Calculated properties

When As migration by the vacancy mechanism in diamond cubic Si [Fd-3m] (path: the lowest for long-range travel, on Si's site, paired with a vacancy of Si, charge 0) is calculated with DD-r2SCAN (remark: a rival form or path lies close; the same calculation in r2SCAN missed its lab check), the migration volume (positive if pressure raises the barrier) is -10.3 Å^3, the dE_m/dε for in-plane biaxial strain, (001) plane (ε > 0 in tension, min. over orientations) is 52 meV/%, the rate of change of the diffusion barrier with equibiaxial tensile strain in the (001) plane, highest value over orientations is 106 meV/%, the (∂E_m/∂ε)_min over orientations, uniaxial stress along [110], tension positive is -64 meV/% and the highest change in migration barrier per unit tensile strain over all orientations, uniaxial stress along [110] is 115 meV/%. When Ca migration by the interstitial mechanism in HfO2 [Pca21] (path: the lowest for long-range travel along one line, charge +2) is calculated with r2SCAN meta-GGA (remark: depends on the cell's size; a rival form or path lies close; not checked against measurements), the migration volume (positive if pressure raises the barrier) is 5.7 Å^3, the strain derivative of the migration barrier for biaxial strain in the (001) plane (tensile positive) is -199 meV/% and the strain coefficient of the migration energy under uniaxial tension along [100] is -157 meV/%. We ran r2SCAN meta-GGA on As migration by the interstitial mechanism in ZrSiO4 [I41/amd] (path: the lowest for long-range travel along one line, charge -1) (remark: a rival form or path lies close; not checked against measurements) and found that its migration volume (positive if pressure raises the barrier) is 2.2 Å^3, its strain derivative of the migration barrier for biaxial strain in the (001) plane (tensile positive) is -69 meV/% and its strain coefficient of the migration energy under uniaxial tension along [100] is -33 meV/%. When Kᵢ migration in monoclinic zirconia [P2₁/c, no. 14] (path: the lowest for long-range travel along one line, charge +1) is calculated with DFT (PBEsol) (remark: a rival form or path lies close; not checked against measurements), the migration volume (positive if pressure raises the barrier) is 7.9 Å^3, the strain derivative of the migration barrier for biaxial strain in the (001) plane (tensile positive) is -104 meV/% and the strain coefficient of the migration energy under uniaxial tension along [100] is -62 meV/%. When Heᵢ migration in 4H-silicon carbide (path: the lowest for long-range travel within one plane, charge 0) is calculated with r2SCAN meta-GGA (remark: a rival form or path lies close; not checked against measurements), the migration volume (positive if pressure raises the barrier) is 2.2 Å^3, the strain derivative of the migration barrier for biaxial strain in the (001) plane (tensile positive) is -8 meV/%, the (∂E_m/∂ε)_min over orientations, uniaxial stress along [100], tension positive is -58 meV/% and the highest change in migration barrier per unit tensile strain over all orientations, uniaxial stress along [100] is 24 meV/%. When Zr migration by the vacancy mechanism in zinc-blende GaAs [F-43m] (path: the lowest for long-range travel, on Ga's site, paired with a vacancy of Ga, charge -2) is calculated with r2SCAN meta-GGA (remark: a rival form or path lies close; this method missed its lab check), the migration volume (positive if pressure raises the barrier) is 8.6 Å^3, the dE_m/dε for in-plane biaxial strain, (001) plane (ε > 0 in tension, min. over orientations) is -89 meV/%, the rate of change of the diffusion barrier with equibiaxial tensile strain in the (001) plane, highest value over orientations is 4 meV/%, the (∂E_m/∂ε)_min over orientations, uniaxial stress along [110], tension positive is -57 meV/% and the highest change in migration barrier per unit tensile strain over all orientations, uniaxial stress along [110] is 28 meV/%. We ran HSE06 hybrid DFT on V_O-mediated Cl_O diffusion in cubic yttrium oxide (path: the lowest for long-range travel, charge +3) (remark: a rival form or path lies close; not checked against measurements) and found that its migration volume (positive if pressure raises the barrier) is 5.8 Å^3, its dE_m/dε for in-plane biaxial strain, (001) plane (ε > 0 in tension, min. over orientations) is -152 meV/%, its rate of change of the diffusion barrier with equibiaxial tensile strain in the (001) plane, highest value over orientations is 39 meV/%, its (∂E_m/∂ε)_min over orientations, uniaxial stress along [110], tension positive is -111 meV/% and its highest change in migration barrier per unit tensile strain over all orientations, uniaxial stress along [110] is 17 meV/%. We ran DFT (PBEsol) on H migration by the interstitial mechanism in wurtzite BeO [P63mc] (path: the lowest for long-range travel within one plane, charge +1) (remark: a rival form or path lies close; not checked against measurements) and found that its migration volume (positive if pressure raises the barrier) is -1.6 Å^3, its strain derivative of the migration barrier for biaxial strain in the (001) plane (tensile positive) is 30 meV/%, its (∂E_m/∂ε)_min over orientations, uniaxial stress along [100], tension positive is -8 meV/% and its highest change in migration barrier per unit tensile strain over all orientations, uniaxial stress along [100] is 50 meV/%. We ran DD-r2SCAN on Asᵢ migration in germanium (Ge) (path: the lowest for long-range travel, charge 0) (remark: a rival form or path lies close; the same calculation in r2SCAN missed its lab check) and found that its migration volume (positive if pressure raises the barrier) is 1.2 Å^3, its dE_m/dε for in-plane biaxial strain, (001) plane (ε > 0 in tension, min. over orientations) is -80 meV/%, its rate of change of the diffusion barrier with equibiaxial tensile strain in the (001) plane, highest value over orientations is 139 meV/%, its (∂E_m/∂ε)_min over orientations, uniaxial stress along [110], tension positive is -46 meV/% and its highest change in migration barrier per unit tensile strain over all orientations, uniaxial stress along [110] is 87 meV/%. We ran DFT (PBEsol) on V_Ga-mediated Y_Ga diffusion in gallium nitride (GaN) (path: the lowest for long-range travel within one plane, charge -3) (remark: a rival form or path lies close; not checked against measurements) and found that its migration volume (positive if pressure raises the barrier) is 3.9 Å^3, its strain derivative of the migration barrier for biaxial strain in the (001) plane (tensile positive) is -135 meV/%, its (∂E_m/∂ε)_min over orientations, uniaxial stress along [100], tension positive is -52 meV/% and its highest change in migration barrier per unit tensile strain over all orientations, uniaxial stress along [100] is -33 meV/%. We ran r2SCAN meta-GGA on V_Ni-mediated Mn_Ni diffusion in MnP-type nickel monosilicide [Pnma, no. 62] (path: the lowest for long-range travel) (remark: a rival form or path lies close; not checked against measurements) and found that its migration volume (positive if pressure raises the barrier) is 3.4 Å^3, its strain derivative of the migration barrier for biaxial strain in the (001) plane (tensile positive) is 1 meV/% and its strain coefficient of the migration energy under uniaxial tension along [100] is 36 meV/%. We ran HSE06 hybrid DFT on Mg migration by the interstitial mechanism in β-Ga2O3 [C2/m] (path: the lowest for long-range travel along one line, charge +2) (remark: a rival form or path lies close; not checked against measurements) and found that its migration volume (positive if pressure raises the barrier) is -2.5 Å^3, its strain derivative of the migration barrier for biaxial strain in the (001) plane (tensile positive) is -1 meV/% and its strain coefficient of the migration energy under uniaxial tension along [100] is -4 meV/%. We ran DFT (PBEsol) on V_Ta-mediated Ga_Ta diffusion in WC-type tantalum nitride (path: the lowest for long-range travel within one plane) (remark: a rival form or path lies close; not checked against measurements) and found that its migration volume (positive if pressure raises the barrier) is 3.8 Å^3, its strain derivative of the migration barrier for biaxial strain in the (001) plane (tensile positive) is -100 meV/%, its (∂E_m/∂ε)_min over orientations, uniaxial stress along [100], tension positive is -61 meV/% and its highest change in migration barrier per unit tensile strain over all orientations, uniaxial stress along [100] is 17 meV/%. We ran r2SCAN meta-GGA on Coᵢ migration in zinc oxide (ZnO) (path: the lowest for long-range travel within one plane, charge +2) (remark: a rival form or path lies close; a doubtful electronic state; not checked against measurements) and found that its migration volume (positive if pressure raises the barrier) is 7.1 Å^3. We ran DFT (PBEsol) on V_Rh-mediated Mn_Rh diffusion in rhodium (Rh) (path: the lowest for long-range travel) (remark: a rival form or path lies close; this method missed its lab check) and found that its migration volume (positive if pressure raises the barrier) is 1.9 Å^3, its dE_m/dε for in-plane biaxial strain, (111) plane (ε > 0 in tension, min. over orientations) is -72 meV/%, its rate of change of the diffusion barrier with equibiaxial tensile strain in the (111) plane, highest value over orientations is -34 meV/%, its (∂E_m/∂ε)_min over orientations, uniaxial stress along [100], tension positive is -108 meV/% and its highest change in migration barrier per unit tensile strain over all orientations, uniaxial stress along [100] is 34 meV/%. When Mg migration by the vacancy mechanism in Mo [Im-3m] (path: the lowest for long-range travel, on Mo's site, paired with a vacancy of Mo) is calculated with DFT (PBEsol) (remark: a rival form or path lies close; this method missed its lab check), the migration volume (positive if pressure raises the barrier) is -0.1 Å^3, the dE_m/dε for in-plane biaxial strain, (110) plane (ε > 0 in tension, min. over orientations) is -49 meV/%, the rate of change of the diffusion barrier with equibiaxial tensile strain in the (110) plane, highest value over orientations is 64 meV/%, the (∂E_m/∂ε)_min over orientations, uniaxial stress along [100], tension positive is -3 meV/% and the highest change in migration barrier per unit tensile strain over all orientations, uniaxial stress along [100] is 8 meV/%.